Simulation summary

hexagonal Ga2Ti (P6/mmm)
functional: GGA-PBEsol
total magnetic moment per atom: 0.11 Bohr magnetons per atom